Simulation summary

When ordered Nb0.5Ta0.5VSe4 (#2) is calculated with optB88-vdW (remark: doubtful: it includes the strain energy of another functional's geometry), the excess enthalpy over a mechanical mixture of C2/m NbV3Se8 and C2/m NbTa3Se8 is -2.808 meV per atom.